compound; symmetry; case; theory; result
Ta-Fe compound TaFe; R-3m, rhombohedral; -; PBEsol+DMFT at 600 K with a fixed double counting, paramagnetic; "PM-state E_gap (DMFT) 0.0 eV; DMFT mass enhancement 1.87; linear specific-heat coefficient γ (DMFT, per f.u.) 17.6 mJ/(mol K²); largest DMFT instantaneous on-site magnetic moment (z component) 1.98 Bohr magnetons; long-time local moment from DMFT 0.85 Bohr magnetons"
BaPdS2; Cmcm; -; r2SCANh; heat of formation -1.50 eV atom⁻¹
titanium tin antimonide TiSnSb; Fddd, orthorhombic; (010) surface; r2SCAN; WF 4.09 eV
barium calcium germanide BaCaGe; Pnma, orthorhombic; -; HSE06; computed Eg^dir 0.67 eV